DFT results

According to r2SCAN meta-GGA, Mn5Ge3B in P6_3/mcm has a number of electrons in occupied 2p states per B atom of 2.6 and an occupied B 2p band center relative to the Fermi level of -4.27 eV.
At the r2SCAN meta-GGA level, Ta2NiPt in P4mm shows a number of electrons in occupied 5d states per Ta atom of 4.0, an occupied Ta 5d band center relative to the Fermi level of -2.89 eV, a number of electrons in occupied 3d states per Ni atom of 8.8, an occupied Ni 3d band center relative to the Fermi level of -2.12 eV, a number of electrons in occupied 5d states per Pt atom of 8.8 and an occupied Pt 5d band center relative to the Fermi level of -4.26 eV.
At the r2SCAN meta-GGA level, B1 LiBr shows a number of electrons in occupied 4p states per Br atom of 5.7 and a normalized first moment of the occupied Br 4p projected density of states about the VBM of -1.29 eV.
According to r2SCAN meta-GGA, Y2O2Te in I4/mmm has a number of electrons in occupied 4d states per Y atom of 1.4, a normalized first moment of the occupied Y 4d projected density of states about the VBM of -4.09 eV, a number of electrons in occupied 2p states per O atom of 4.9, a normalized first moment of the occupied O 2p projected density of states about the VBM of -4.10 eV, a number of electrons in occupied 5s states per Te atom of 1.7 and a normalized first moment of the occupied Te 5s projected density of states about the VBM of -10.58 eV.
According to r2SCAN meta-GGA, Sc6NiGa5 in Cmmm has a number of electrons in occupied 4p states per Ga atom of 2.5 and an occupied Ga 4p band center relative to the Fermi level of -2.63 eV.
At the r2SCAN meta-GGA level, Dy5Au2Bi in I4/mcm shows a number of electrons in occupied 6p states per Bi atom of 3.8 and an occupied Bi 6p band center relative to the Fermi level of -2.93 eV.
At the r2SCAN meta-GGA level, Ra2CdRuO6 in Fm-3m shows a number of electrons in occupied 4d states per Cd atom of 9.9, an occupied Cd 4d band center relative to the Fermi level of -7.35 eV, a number of electrons in occupied 4d states per Ru atom of 5.4, an occupied Ru 4d band center relative to the Fermi level of -4.66 eV, a number of electrons in occupied 2p states per O atom of 5.1 and an occupied O 2p band center relative to the Fermi level of -2.56 eV.
At the r2SCAN meta-GGA level, HfZr2NiPd3As4 in Pm shows a number of electrons in occupied 5d states per Hf atom of 2.9, an occupied Hf 5d band center relative to the Fermi level of -3.21 eV, a number of electrons in occupied 4d states per Zr atom of 3.1, an occupied Zr 4d band center relative to the Fermi level of -2.98 eV, a number of electrons in occupied 3d states per Ni atom of 8.9 and an occupied Ni 3d band center relative to the Fermi level of -2.05 eV.